Calculated properties

- alpha-quartz silicon(IV) oxide (P3₂21, #154), nearest-neighbor Ge_Si–C_Si pair, total magnetic moment 0 μB for q = 0 and 1 μB for q = -1: HISS (remark: one charge is never the lowest (negative U)) ΔQ in the one-dimensional configuration coordinate diagram (0/-1) 5.82 amu^½ Å, maximum ionic displacement between the 0 and -1 charge states 0.69 angstrom
- missing indium atom near the interface of In₀.₅Ga₀.₅As coherently grown on InP(001), interface 1, 8.1 Å into In₀.₅Ga₀.₅As, 4×As coordination: HSE (remark: one site in one model; the defect moves or rebonds away from this site; not converged with the cell's size; this method missed its lab check; includes rebonding) ΔQ = (Σ mi ΔR_i²)^½ between charge states +3 and +1 17.6 amu^½ Å
- zinc-blende AlAs (F-43m), Al on As's site, net spin 0 μB at charge +4 and 1 μB at charge +3: HSE (remark: one charge is never the lowest (negative U)) ΔQ in the one-dimensional configuration coordinate diagram (+4/+3) 3.64 amu^½ Å, maximum ionic displacement between the +4 and +3 charge states 0.47 angstrom
- beta-trisilicon tetranitride, Tc_Si defect, M_tot = 0 μ_B at q = -3, M_tot = 1 μ_B at q = -4, metastable state at q = -4: r²SCAN (remark: one charge is never the lowest (negative U); an unsure charge correction; one charge would lose its carrier to a band) ΔQ in the one-dimensional configuration coordinate diagram (-3/-4) 2.72 amu^½ Å, maximum ionic displacement between the -3 and -4 charge states 0.27 angstrom
- indium gallium zinc oxide (InGaZnO₄) (P2/m, #10), nearest-neighbor Zn_Ga–N_O pair, ordered cation arrangement, at the O site with 2 Ga and 2 Zn nearest neighbours, mean distance 1.99 Å, net magnetization 2 μB in charge state +2 and 1 μB in charge state +1, metastable structure in charge state +1: DD-r2SCAN (remark: one charge is never the lowest (negative U)) ΔQ in the one-dimensional configuration coordinate diagram (+2/+1) 3.35 amu^½ Å, maximum ionic displacement between the +2 and +1 charge states 0.21 angstrom
- oxygen interstitial near the heterointerface of an amorphous HfO₂ film on amorphous In₂O₃, interface 1, depth 2.5 Å into a-HfO₂, CN(Hf) = 2 and CN(O) = 1 for charge +2, CN(Hf) = 3 for charge -2: HSE (remark: one site in one model; includes a wider rearrangement of the stack; the defect moves or rebonds away from this site; not converged with the cell's size; its depth differs with its charge; this method missed its lab check; includes rebonding) ΔQ = (Σ mi ΔR_i²)^½ between charge states +2 and -2 35.3 amu^½ Å
- diamond cubic elemental silicon (Fd-3m, #227), nearest-neighbor Niᵢ–In_Si pair, total magnetic moment 0 μB for q = +1 and 1 μB for q = 0: HSE ΔQ in the one-dimensional configuration coordinate diagram (+1/0) 1.35 amu^½ Å, maximum ionic displacement between the +1 and 0 charge states 0.08 angstrom
- interstitial oxygen near the interfaces of a HfO₂/SiO₂ bilayer dielectric on Si(001), 0.9 Å into the amorphous HfO2 from interface 2, the first interface of SiO2 with HfO2, bonded to 1 Hf + 1 O + 1 Si at charge 0, bonded to 1 Hf + 2 Si at charge -2: HSE (remark: one site in one model; one charge is only metastable; includes a wider rearrangement of the stack; the defect moves or rebonds away from this site; not converged with the cell's size; its depth differs with its charge; this method missed its lab check; includes rebonding) ΔQ = (Σ mi ΔR_i²)^½ between charge states 0 and -2 20.6 amu^½ Å
- 4H-carborundum (P6₃mc, #186), nearest-neighbor V_Si–Ti_Si pair, Si h site and Si k site, spin polarization 2 μB at q=0, 3 μB at q=-1, metastable atomic arrangement at q=0: HISS (remark: the same atoms are lower as another defect; may be a broken-symmetry spin state; the spin is unsure; the pair isn't bound at some charges) ΔQ in the one-dimensional configuration coordinate diagram (0/-1) 0.73 amu^½ Å, maximum ionic displacement between the 0 and -1 charge states 0.06 angstrom
- rhombohedral LaAlO3 (R-3c), Bi on Al's site, net spin 1 μB at charge +1 and 0 μB at charge 0: r²SCAN (remark: one charge is never the lowest (negative U)) ΔQ in the one-dimensional configuration coordinate diagram (+1/0) 4.40 amu^½ Å, maximum ionic displacement between the +1 and 0 charge states 0.35 angstrom
- B1 magnesium monoxide, Ag_Mg defect, total magnetic moment 1 μB for q = +2 and 2 μB for q = +1: HISS ΔQ in the one-dimensional configuration coordinate diagram (+2/+1) 1.36 amu^½ Å, maximum ionic displacement between the +2 and +1 charge states 0.14 angstrom
- C (Fd-3m), Pt on C's site, net spin 3 μB at charge -1 and 2 μB at charge -2: r²SCAN (remark: one charge would lose its carrier to a band) ΔQ in the one-dimensional configuration coordinate diagram (-1/-2) 1.39 amu^½ Å, maximum ionic displacement between the -1 and -2 charge states 0.09 angstrom
- wurtzite aluminium nitride, Nᵢ defect, total magnetic moment 1 μB for q = -2 and 0 μB for q = -3: HISS (remark: one charge is never the lowest (negative U)) ΔQ in the one-dimensional configuration coordinate diagram (-2/-3) 2.12 amu^½ Å, maximum ionic displacement between the -2 and -3 charge states 0.34 angstrom
- monoclinic zirconium(IV) oxide (P2₁/c, #14), As_O defect, O site in a shell of 3 Zr, mean radius 2.09 Å, charge states 0 and -1 with net moments of 1 μB and 0 μB respectively: DD-r2SCAN (remark: it has rearranged away from the named sites; one charge is never the lowest (negative U)) ΔQ in the one-dimensional configuration coordinate diagram (0/-1) 2.15 amu^½ Å, maximum ionic displacement between the 0 and -1 charge states 0.15 angstrom
- α-aluminum(III) oxide, nearest-neighbor Hᵢ–Mg_Al pair, M_tot = 1 μ_B at q = +1, M_tot = 0 μ_B at q = 0, metastable state at q = +1: DD-r2SCAN (remark: one charge is never the lowest (negative U)) ΔQ in the one-dimensional configuration coordinate diagram (+1/0) 1.99 amu^½ Å, maximum ionic displacement between the +1 and 0 charge states 0.23 angstrom
- m-hafnium(IV) oxide, nearest-neighbor V_O–Ca_Hf pair, O site in a shell of 3 Hf, mean radius 2.08 Å, charge states +1 and 0 with net moments of 1 μB and 0 μB respectively: DD-r2SCAN (remark: one charge is never the lowest (negative U)) ΔQ in the one-dimensional configuration coordinate diagram (+1/0) 3.28 amu^½ Å, maximum ionic displacement between the +1 and 0 charge states 0.24 angstrom
- ZB indium monophosphide, As_In defect, total magnetic moment 0 μB for q = +2 and 1 μB for q = +1: DD-r2SCAN ΔQ in the one-dimensional configuration coordinate diagram (+2/+1) 1.87 amu^½ Å, maximum ionic displacement between the +2 and +1 charge states 0.11 angstrom
- H_i near the SiO₂/Si-strained Si₀.₇₅Ge₀.₂₅(110) interface, 0.4 Å deep in the amorphous SiO₂ measured from interface #1, number of Si bonds 1 for charge +1 e and 1 for charge -1 e: HSE (remark: one site in one model; its rebonding leaves an atom further out short of a bond; this method missed its lab check; includes rebonding) ΔQ = (Σ mi ΔR_i²)^½ between charge states +1 and -1 12.3 amu^½ Å
- tetragonal SrTiO3 (I4/mcm), Rh on Ti's site, net spin 3 μB at charge +2 and 2 μB at charge +1: HSE (remark: depends on the cell's size; may include a distortion of the host itself) ΔQ in the one-dimensional configuration coordinate diagram (+2/+1) 1.77 amu^½ Å, maximum ionic displacement between the +2 and +1 charge states 0.09 angstrom
- h-boron nitride, Al_B defect, total magnetic moment 1 μB for q = -1 and 0 μB for q = -2: HSE (remark: one charge is never the lowest (negative U)) ΔQ in the one-dimensional configuration coordinate diagram (-1/-2) 2.06 amu^½ Å, maximum ionic displacement between the -1 and -2 charge states 0.20 angstrom
- zinc blende gallium monoarsenide (F-43m, #216), nearest-neighbor V_As–B_Ga pair, M_tot = 1 μ_B at q = 0, M_tot = 0 μ_B at q = -1, metastable state at q = 0: HISS (remark: the same atoms are lower as another defect; the pair isn't bound at some charges) ΔQ in the one-dimensional configuration coordinate diagram (0/-1) 9.29 amu^½ Å, maximum ionic displacement between the 0 and -1 charge states 0.86 angstrom
- monoclinic gallium sesquioxide, nearest-neighbor V_O–Ti_Ga pair, mean bond lengths 2.00 Å to the 6 O neighbours of the Ga site and 1.87 Å to the 3 Ga neighbours of the O site, net magnetization 0 μB at charge +1 and 1 μB at charge 0: DD-r2SCAN (remark: the pair isn't bound at some charges) ΔQ in the one-dimensional configuration coordinate diagram (+1/0) 2.11 amu^½ Å, maximum ionic displacement between the +1 and 0 charge states 0.14 angstrom
- bixbyite In2O3 (Ia-3), Te on O's site, net spin 1 μB at charge +5 and 0 μB at charge +4: HSE (remark: one charge is never the lowest (negative U); it has rearranged away from the named sites; an unsure charge correction) ΔQ in the one-dimensional configuration coordinate diagram (+5/+4) 2.84 amu^½ Å, maximum ionic displacement between the +5 and +4 charge states 0.21 angstrom
- missing arsenic atom near the interface of In₀.₅Al₀.₅As coherently grown on In₀.₅Ga₀.₅As(001), depth in In₀.₅Al₀.₅As = 8.1 Å relative to interface 2, first-shell neighbours 2×Al, 2×In: HSE (remark: one site in one model; one charge is only metastable; this method missed its lab check; includes rebonding) ΔQ = (Σ mi ΔR_i²)^½ between charge states +1 and -1 14.7 amu^½ Å
- sphalerite (zinc monosulfide), P_S defect, total magnetic moment 0 μB for q = +1 and 1 μB for q = 0: HISS ΔQ in the one-dimensional configuration coordinate diagram (+1/0) 10.16 amu^½ Å, maximum ionic displacement between the +1 and 0 charge states 0.86 angstrom
- zircon-type ZrSiO₄, P_Si defect, M_tot = 1 μ_B at q = -2, M_tot = 0 μ_B at q = -3, metastable state at q = -3: r²SCAN (remark: one charge is never the lowest (negative U); one charge would lose its carrier to a band) ΔQ in the one-dimensional configuration coordinate diagram (-2/-3) 2.50 amu^½ Å, maximum ionic displacement between the -2 and -3 charge states 0.34 angstrom
- near-interfacial O_i defect in a heterostructure of a-Al₂O₃ on bixbyite In₂O₃(001), 0.0 Å into the amorphous Al2O3 from interface 2, bonded to 1 Al + 1 In + 1 O at charge +2, bonded to 4 In at charge -2: HSE (remark: one site in one model; one charge is only metastable; the defect moves or rebonds away from this site; its depth differs with its charge; this method missed its lab check; includes rebonding) ΔQ = (Σ mi ΔR_i²)^½ between charge states 0 and -1 19.0 amu^½ Å
- interstitial C near the interface of Al2O3 on 4H-SiC(0001), 3.6 Å into the 4H-SiC from interface 2, the C face, (000-1), of 4H-SiC against Al2O3, bonded to 1 C + 3 Si at charge +2, bonded to 1 C + 3 Si at charge -2: HSE (remark: one site in one model; not converged with the cell's size; this method missed its lab check; includes rebonding) ΔQ = (Σ mi ΔR_i²)^½ between charge states +2 and 0 6.3 amu^½ Å
- wurtzite gallium mononitride (P6₃mc, #186), nearest-neighbor V_Ga–P_N pair, total magnetic moment 0 μB for q = -1 and 1 μB for q = -2: r²SCAN (remark: the same atoms are lower as another defect) ΔQ in the one-dimensional configuration coordinate diagram (-1/-2) 3.60 amu^½ Å, maximum ionic displacement between the -1 and -2 charge states 0.45 angstrom
- interstitial H near the interface of Al2O3 on In0.5Ga0.5As(110), 8.0 Å into the In0.5Ga0.5As from interface 2, the lower (110) face of In0.5Ga0.5As against Al2O3, bonded to 1 As at charge +1, bonded to 1 Ga at charge -1: HSE (remark: one site in one model; one charge is only metastable; its depth differs with its charge; this method missed its lab check; includes rebonding) ΔQ = (Σ mi ΔR_i²)^½ between charge states +1 and 0 13.9 amu^½ Å
- bromellite (beryllium monoxide), Li_Be defect, total magnetic moment 1 μB for q = 0 and 0 μB for q = -1: HISS ΔQ in the one-dimensional configuration coordinate diagram (0/-1) 1.15 amu^½ Å, maximum ionic displacement between the 0 and -1 charge states 0.25 angstrom
- chlorine interstitial near the heterointerface of an amorphous HfO₂ film on amorphous In₃GaZn₂O₈, d = 0.3 Å into a-In₃GaZn₂O₈ (interface 2), coordination 1 O + 1 Zn for charge +1 and 2 Hf + 1 Zn for charge -1: HSE (remark: one site in one model; the glass itself may hold the carrier; includes a wider rearrangement of the stack; the defect moves or rebonds away from this site; not converged with the cell's size; this method missed its lab check; includes rebonding) ΔQ = (Σ mi ΔR_i²)^½ between charge states +1 and -1 19.8 amu^½ Å